DFT results

low-density a-InGaZnO$_4$ (ρ = 5.24 g/cm³), O atom (bonded to 2 Ga; 2.74 Å from the defect) at an O vacancy (charge +2; the missing O was bonded to 1 In, 1 Ga and 1 Zn; nearest metals In at 2.2 Å, Zn at 2.7 Å, Ga at 2.8 Å, Zn at 3.0 Å and Zn at 3.2 Å) by r²SCAN (remark: not checked against measurements; a learned potential made the glass; without the cell's charged background, about 0.2 eV higher per unit of positive charge; with the core hole its sign may differ) => initial-state O 1s core-level shift (CLS) from the mean O binding energy in the defect-free film -0.35 eV, initial-state oxygen 1s core-electron binding energy minus that of the same atom without the defect 0.37 eV